DFT results

Task: estimate the harmonic transition-state theory on RPBE//rev-vdW-DF2 result for the reaction MoCp(CO)2(NO)* → MoCp(CO)(NO)* + CO* on Mo(110) precovered with 9.1 NH per nm² (1.75 nm² cell) (remark: the layer has a lower arrangement that the search missed; the barrier may be too high, as the path starts above the reactants' lowest state; may be too fast, as any rise to the separated fragments isn't counted).
Answer: log10(k<sub>f</sub>/s⁻¹) at 200 °C 0.6, log10(k<sub>f</sub>/s⁻¹) at 300 °C 2.9, log10(k<sub>f</sub>/s⁻¹) at 400 °C 4.5 and log10 of the reactive sticking probability at 300 °C, assuming no blocking by the layer -0.1

Task: estimate the harmonic transition-state theory on optB88-vdW//rev-vdW-DF2 result for the Ir(CHD)* → Ir(cyclo-CH<sub>2</sub>CHCHCHCHCH)* + H* step on Ir(100) (chd: 1,3-cyclohexadiene) (remark: the same calculation in rev-vdW-DF2 missed its lab check on barriers).
Answer: log10(k<sub>f</sub>/s⁻¹) at 200 °C 7.4, log10(k<sub>f</sub>/s⁻¹) at 300 °C 8.1, log10(k<sub>f</sub>/s⁻¹) at 400 °C 8.7 and log10(k<sub>rev</sub>/s⁻¹) at 300 °C, per site at unit coverages 4.4

Q: What does harmonic transition-state theory on r2SCAN+rVV10//rev-vdW-DF2 give for the reaction Ru(PhEt)(chd)* → Ru(cyclo[CH2CHCHCHCHCH])(PhEt)* + H* on Ru(10-15) precovered with 5.9 NH per nm² (1.69 nm² cell, PhEt: ethylbenzene, chd: 1,3-cyclohexadiene) (remark: the same calculation in rev-vdW-DF2 missed its lab check on clean surfaces' barriers; a bond is so stretched that an adsorbate may be little more than its pieces; the layer rearranges into a higher form than its reference, and a lower one may exist; an adsorbate's ring lies on the surface, and has nearly left its metal; it may split as it lands; the barrier may be far too high, as the path may not begin at the reactant's lowest pose; the search may have missed a lower arrangement of the layer; the barrier may be too low, as DFT didn't follow the whole path; may be too fast, as any rise to the separated fragments isn't counted)?
A: The log10(k<sub>f</sub>/s⁻¹) at 200 °C is 7.0, the log10(k<sub>f</sub>/s⁻¹) at 300 °C is 8.1 and the log10(k<sub>f</sub>/s⁻¹) at 400 °C is 8.8.

Task: estimate the harmonic transition-state theory on rev-vdW-DF2 result for the reaction Rh(MeCp)(chd)* + H* → Rh(chd)* + MeCpH* on Rh(211) precovered with 11.2 H per nm² (1.78 nm² cell, MeCpH: 1-methylcyclopentadiene, chd: 1,3-cyclohexadiene) (remark: this method missed its lab check on clean surfaces' barriers; an adsorbate's ring lies on the surface, and has nearly left its metal; the barrier may be too low, as DFT didn't follow the whole path; only an estimate, as no saddle converged; may be too fast, as any rise to the separated fragments isn't counted).
Answer: lg(k<sub>f</sub>/s⁻¹) at 200 °C, site-normalised, unit coverages 2.7, lg(k<sub>f</sub>/s⁻¹) at 300 °C, site-normalised, unit coverages 4.7 and lg(k<sub>f</sub>/s⁻¹) at 400 °C, site-normalised, unit coverages 6.1